Calculated properties

We ran r2SCAN on r2SCAN+rVV10 geometries on one Xe atom in fluorosilicate glass (SiOF) with 7% F (modelled as Si36F8O68) (at one cell's bottleneck, centred 2.28 Å from the nearest atom of the undisturbed glass, closest contact Xe to O 3.02 Å) (remark: not checked against measurements; the glass is a bond-switching model) and found that its energy barrier for permeation from the gas phase to the highest saddle point on the most favourable path through the glass is 1.22 eV and its migration energy E$_{m}$ (deepest site to the peak of the lowest-barrier path across the glass) is 1.32 eV. When one H2 molecule in phosphosilicate glass (PSG) with P:Si = 1:8 (Si$_{32}$P$_{4}$O$_{74}$ model) (at the bottleneck of one simulation cell, within a ring of 7 Si, 1 P and 8 O, centered 2.16 Å from the nearest atom of the unperturbed glass, shortest contact H···O 2.18 Å) is calculated with PBE0-D3(BJ) on r2SCAN+rVV10 geometries (remark: not checked against measurements; the glass is a bond-switching model), the energy barrier for permeation from the gas phase to the highest saddle point on the most favourable path through the glass is 0.33 eV and the migration energy E$_{m}$ (deepest site to the peak of the lowest-barrier path across the glass) is 0.48 eV. We ran rev-vdW-DF2 on r2SCAN+rVV10 geometries on one Ne atom in compacted SiO$_{2}$ glass (in the ring of 10 Si and 10 O forming one cell's limiting constriction, whose centre lies 1.84 Å from the nearest atom of the undistorted network, shortest contact 2.28 Å for Ne···O) (remark: not checked against measurements; the glass is a bond-switching model) and found that its energy barrier for permeation from the gas phase to the highest saddle point on the most favourable path through the glass is 0.94 eV and its migration energy E$_{m}$ (deepest site to the peak of the lowest-barrier path across the glass) is 1.01 eV. We ran r2SCAN on r2SCAN+rVV10 geometries on one Ar atom in amorphous phase of Si$_{2}$N$_{2}$O (at the bottleneck of one simulation cell, within a ring of 6 Si, 5 N and 1 O, centered 1.56 Å from the nearest atom of the unperturbed glass, shortest contact Ar···O 2.23 Å) (remark: not checked against measurements; a learned potential made the glass) and found that its energy barrier for permeation from the gas phase to the highest saddle point on the most favourable path through the glass is 6.45 eV. When one HF molecule in borophosphosilicate glass (BPSG) with 3 B and 2 P atoms per 14 Si atoms (Si$_{28}$B$_{6}$P$_{4}$O$_{75}$ cell) (at the bottleneck of one simulation cell, within a ring of 8 Si, 2 B and 10 O, centered 2.28 Å from the nearest atom of the unperturbed glass, shortest contact H···O 1.49 Å) is calculated with r2SCAN on r2SCAN+rVV10 geometries (remark: not checked against measurements; the glass is a bond-switching model; for the intact gas, which may also react with the glass), the energy barrier for permeation from the gas phase to the highest saddle point on the most favourable path through the glass is 0.31 eV and the migration energy E$_{m}$ (deepest site to the peak of the lowest-barrier path across the glass) is 0.92 eV. When one H2O molecule in amorphous SiO_x (x = 1.5) in a supercell of composition Si$_{44}$O$_{66}$ (in the ring of 10 Si and 9 O forming one cell's limiting constriction, whose centre lies 2.52 Å from the nearest atom of the undistorted network, shortest contact 1.76 Å for H···O) is calculated with rev-vdW-DF2 on r2SCAN+rVV10 geometries (remark: not checked against measurements; the glass is a bond-switching model), the energy barrier for permeation from the gas phase to the highest saddle point on the most favourable path through the glass is -0.10 eV and the migration energy E$_{m}$ (deepest site to the peak of the lowest-barrier path across the glass) is 0.43 eV. We ran r2SCAN+rVV10 on one H2 molecule in amorphous H$_{12}$Si$_{108}$ (a-Si:H, 10 at.% H) (at the bottleneck of one simulation cell, centered 2.23 Å from the nearest atom of the unperturbed glass, shortest guest–host contact H···Si 2.25 Å) (remark: not checked against measurements; a learned potential made the glass; for the intact gas, which may also react with the glass; the gas only turns or shifts at the saddle; the barrier is only a lower bound for its path) and found that its energy barrier for permeation from the gas phase to the highest saddle point on the most favourable path through the glass is 1.41 eV, its migration energy E$_{m}$ (deepest site to the peak of the lowest-barrier path across the glass) is 1.25 eV and its zero-point vibrational energy correction to the permeation barrier height is 0.08 eV. We ran r2SCAN+rVV10 on one triplet O2 molecule in a-SiCN:H (39 at.% H, Si$_{36}$N$_{22}$C$_{28}$H$_{54}$) (at the bottleneck of one simulation cell, in a ring of 13 Si, 10 C and 3 N atoms, centered 1.84 Å from the nearest atom of the unperturbed glass, shortest contact O–H 2.18 Å) (remark: not checked against measurements; the glass is a bond-switching model; the search can miss sites where the gas takes an electron or reacts) and found that its energy barrier for permeation from the gas phase to the highest saddle point on the most favourable path through the glass is 0.24 eV, its migration energy E$_{m}$ (deepest site to the peak of the lowest-barrier path across the glass) is 0.52 eV and its zero-point vibrational energy correction to the permeation barrier height is 0.04 eV. When one He atom in amorphous phase of Al$_{2}$SiO$_{5}$ (at the bottleneck of one simulation cell, within a ring of 3 Al, 3 Si and 6 O, centered 1.71 Å from the nearest atom of the unperturbed glass, shortest contact He···O 2.24 Å) is calculated with r2SCAN+rVV10 (remark: not checked against measurements; a learned potential made the glass), the energy barrier for permeation from the gas phase to the highest saddle point on the most favourable path through the glass is 0.70 eV, the migration energy E$_{m}$ (deepest site to the peak of the lowest-barrier path across the glass) is 0.68 eV and the zero-point vibrational energy correction to the permeation barrier height is 0.06 eV. We ran rev-vdW-DF2 on r2SCAN+rVV10 geometries on one He atom in amorphous porous organosilicate (SiCOH) with a 2:3 molar ratio of methyl groups to silicon (Si$_{27}$C$_{18}$O$_{45}$H$_{54}$ structural model) (at the bottleneck of one simulation cell, centered 3.19 Å from the nearest atom of the unperturbed glass, shortest guest–host contact He···H 3.22 Å) (remark: not checked against measurements; the glass is a bond-switching model) and found that its energy barrier for permeation from the gas phase to the highest saddle point on the most favourable path through the glass is -0.02 eV and its migration energy E$_{m}$ (deepest site to the peak of the lowest-barrier path across the glass) is 0.03 eV. We ran rev-vdW-DF2 on r2SCAN+rVV10 geometries on one CH4 molecule in Si$_{40}$C$_{44}$H$_{60}$ model of a-SiC:H at 42 at% H (bottleneck of one cell, d(center–nearest atom) = 1.1 Å in the unperturbed host, guest–host d$_{min}$ = 1.73 Å for H···H) (remark: not checked against measurements; the glass is a bond-switching model) and found that its energy barrier for permeation from the gas phase to the highest saddle point on the most favourable path through the glass is 2.80 eV and its migration energy E$_{m}$ (deepest site to the peak of the lowest-barrier path across the glass) is 2.28 eV. We ran rev-vdW-DF2 on r2SCAN+rVV10 geometries on one HCl molecule in amorphous SiO$_{2}$ with one OH group per six Si atoms (Si$_{36}$O$_{75}$H$_{6}$ model) (in the ring of 10 Si and 10 O forming one cell's limiting constriction, whose centre lies 2.24 Å from the nearest atom of the undistorted network, shortest contact 2.12 Å for H···O) (remark: not checked against measurements; the glass is a bond-switching model) and found that its energy barrier for permeation from the gas phase to the highest saddle point on the most favourable path through the glass is 0.57 eV and its migration energy E$_{m}$ (deepest site to the peak of the lowest-barrier path across the glass) is 0.96 eV. We ran r2SCAN+rVV10 on one Kr atom in hydrogenated amorphous carbon (a-C:H) with 36% H (modelled as C96H54) (at one cell's bottleneck, in a ring of 24 C atoms, centred 1.75 Å from the nearest atom of the undisturbed glass, closest contact Kr to H 2.17 Å) (remark: not checked against measurements; the glass is a bond-switching model) and found that its energy barrier for permeation from the gas phase to the highest saddle point on the most favourable path through the glass is 2.22 eV, its migration energy E$_{m}$ (deepest site to the peak of the lowest-barrier path across the glass) is 2.52 eV and its zero-point vibrational energy correction to the permeation barrier height is 0.02 eV. When one Cl2 molecule in amorphous Si4O5N2 is calculated with PBE0-D3(BJ) on r2SCAN+rVV10 geometries (remark: not checked against measurements; a learned potential made the glass; for the intact gas, which may also react with the glass), the median of E$_{TS}$ − E$_{gas}$ for permeation over 5 cells (TS: highest point of the easiest path through the glass, gas: free-gas reference state) is 2.57 eV and the median migration energy E$_{m}$ of 5 model cells (deepest site to the peak of the lowest-barrier path across the glass) is 3.05 eV. We ran r2SCAN on r2SCAN+rVV10 geometries on one Ne atom in a-SiCN:H (21 at.% H, Si$_{46}$N$_{32}$C$_{26}$H$_{28}$) (at the bottleneck of one simulation cell, in a ring of 6 Si, 3 C and 3 N atoms, centered 1.47 Å from the nearest atom of the unperturbed glass, shortest contact Ne–H 1.87 Å) (remark: not checked against measurements; the glass is a bond-switching model) and found that its energy barrier for permeation from the gas phase to the highest saddle point on the most favourable path through the glass is 2.06 eV and its migration energy E$_{m}$ (deepest site to the peak of the lowest-barrier path across the glass) is 2.07 eV. We ran rev-vdW-DF2 on r2SCAN+rVV10 geometries on one He atom in amorphous sp²-BN (in the ring of 9 B and 9 N forming one cell's limiting constriction, whose centre lies 2.19 Å from the nearest atom of the undistorted network, shortest contact 2.30 Å for He···N) (remark: not checked against measurements; the glass is a bond-switching model) and found that its energy barrier for permeation from the gas phase to the highest saddle point on the most favourable path through the glass is 0.35 eV and its migration energy E$_{m}$ (deepest site to the peak of the lowest-barrier path across the glass) is 0.38 eV. When one H2 molecule in amorphous phase of MgSiO$_{3}$ is calculated with PBE0-D3(BJ) on r2SCAN+rVV10 geometries (remark: not checked against measurements; a learned potential made the glass; in some cells counted from a lower form of the glass, or a lower path may be missing), the median of E$_{TS}$ − E$_{gas}$ for permeation over 5 cells (TS: highest point of the easiest path through the glass, gas: free-gas reference state) is 1.21 eV and the median migration energy E$_{m}$ of 5 model cells (deepest site to the peak of the lowest-barrier path across the glass) is 1.22 eV. We ran r2SCAN+rVV10 on one Kr atom in amorphous phase of Al$_{2}$O$_{3}$ (at the bottleneck of one cell, in a ring of 6 Al and 6 O atoms, centered 1.17 Å from the nearest atom of the unperturbed glass, shortest contact Kr–Al 2.39 Å) (remark: not checked against measurements; a learned potential made the glass; bonds of the glass change; a lower path may be missing) and found that its energy barrier for permeation from the gas phase to the highest saddle point on the most favourable path through the glass is 7.30 eV, its migration energy E$_{m}$ (deepest site to the peak of the lowest-barrier path across the glass) is 6.10 eV and its zero-point vibrational energy correction to the permeation barrier height is 0.03 eV. When one H2 molecule in amorphous InGaZnO4 (at one cell's bottleneck, in a ring of 1 Ga, 1 In, 2 Zn and 4 O atoms, centred 2 Å from the nearest atom of the undisturbed glass, closest contact H to Zn 1.97 Å) is calculated with r2SCAN on r2SCAN+rVV10 geometries (remark: not checked against measurements; a learned potential made the glass; bonds of the glass change; for the intact gas, which may also react with the glass), the energy barrier for permeation from the gas phase to the highest saddle point on the most favourable path through the glass is 1.72 eV and the migration energy E$_{m}$ (deepest site to the peak of the lowest-barrier path across the glass) is 1.35 eV. When one H2 molecule in carbon-bridged OSG (SiCOH) with bridging CH$_{2}$:O = 1:3 (model Si$_{32}$C$_{16}$O$_{48}$H$_{32}$) (bottleneck of one cell, d(center–nearest atom) = 1.87 Å in the unperturbed host, guest–host d$_{min}$ = 1.93 Å for H···H) is calculated with r2SCAN+rVV10 (remark: not checked against measurements; the glass is a bond-switching model), the energy barrier for permeation from the gas phase to the highest saddle point on the most favourable path through the glass is 0.08 eV, the migration energy E$_{m}$ (deepest site to the peak of the lowest-barrier path across the glass) is 0.18 eV and the zero-point vibrational energy correction to the permeation barrier height is 0.07 eV. When one CO molecule in amorphous organosilicate dielectric (SiCOH) averaging 0.33 methyl groups per silicon atom (simulated as Si$_{30}$C$_{10}$O$_{55}$H$_{30}$) is calculated with PBE0-D3(BJ) on r2SCAN+rVV10 geometries (remark: not checked against measurements; the glass is a bond-switching model; in some cells the gas only turns or shifts at the saddle, or the top is approximate, as no saddle converged, or a lower path may be missing), the median of E$_{TS}$ − E$_{gas}$ for permeation over 5 cells (TS: highest point of the easiest path through the glass, gas: free-gas reference state) is 0.45 eV. When one He atom in amorphous phase of HfAl$_{2}$O$_{5}$ is calculated with rev-vdW-DF2 on r2SCAN+rVV10 geometries (remark: not checked against measurements; a learned potential made the glass), the median of E$_{TS}$ − E$_{gas}$ for permeation over 5 cells (TS: highest point of the easiest path through the glass, gas: free-gas reference state) is 1.69 eV and the median migration energy E$_{m}$ of 5 model cells (deepest site to the peak of the lowest-barrier path across the glass) is 1.35 eV. We ran r2SCAN+rVV10 on one He atom in amorphous phase of HfO$_{2}$ (in the ring of 4 Hf and 4 O forming one cell's limiting constriction, whose centre lies 1.89 Å from the nearest atom of the undistorted network, shortest contact 2.09 Å for He···O) (remark: not checked against measurements; a learned potential made the glass; the top is approximate, as no saddle converged) and found that its energy barrier for permeation from the gas phase to the highest saddle point on the most favourable path through the glass is 1.46 eV, its migration energy E$_{m}$ (deepest site to the peak of the lowest-barrier path across the glass) is 1.39 eV and its zero-point vibrational energy correction to the permeation barrier height is 0.08 eV. We ran PBE0-D3(BJ) on r2SCAN+rVV10 geometries on one HF molecule in non-crystalline SiOCN with 11 atom % H (represented by Si$_{40}$O$_{40}$N$_{18}$C$_{10}$H$_{14}$) (at the bottleneck of one simulation cell, centered 2.74 Å from the nearest atom of the unperturbed glass, shortest guest–host contact H···O 2.33 Å) (remark: not checked against measurements; the glass is a bond-switching model; for the intact gas, which may also react with the glass) and found that its energy barrier for permeation from the gas phase to the highest saddle point on the most favourable path through the glass is -0.23 eV and its migration energy E$_{m}$ (deepest site to the peak of the lowest-barrier path across the glass) is 0.35 eV.